Computed values

We ran HSE06 hybrid DFT on a Zr dopant on a Hf site next to the H interstitial (Zr(Hf)–Hᵢ) in monoclinic HfO₂ (charge 0, spin 1/2, about C1 symmetry, nucleus: O with 3 Hf at 2.13 to 2.26 Å and 1 Zr at 2.17 Å, 2.17 Å from the atom with the most spin) (remark: this charge is never the stable one; the sign means little, as η is near 1) and found that its quadrupole coupling eQVzz/h of ¹⁷O is 0.50 MHz and its field-gradient asymmetry η is 0.94.

We ran r2SCAN meta-GGA on an In atom (bonded to 7 O; 3.90 Å from the defect) at an O vacancy (charge 0; the missing O was bonded to 4 In; nearest metals In at 1.8 Å, In at 1.9 Å, In at 2.4 Å, In at 2.5 Å and Ga at 3.5 Å) in amorphous In-Ga oxide (In:Ga = 2:1) (remark: not checked against measurements; a learned potential made the glass; with the core hole its sign may differ) and found that its initial-state In 1s binding-energy shift (relative to its element's mean in the defect-free film) is 0.15 eV and its initial-state In 1s binding-energy shift (relative to the same atom without the defect) is -0.06 eV.

When the gas-phase dissociative ionization e⁻ + AlCl2(dmae) → AlCl2⁺ + dmae + 2 e⁻ (dmae: 2-dimethylaminoethoxo) is calculated with CCSD(T)//ωB97X-D3(BJ) (remark: not checked against measurements), the thermochemical threshold energy at 0 K is 14.13 eV.

We ran B2GP-PLYP-D3(BJ)//ωB97X-D3(BJ) on the gas-phase dissociation ScCp2(SiH3) → ScCp(SiH3) + Cp (remark: not checked against measurements) and found that its bond dissociation energy at 0 K is 4.73 eV.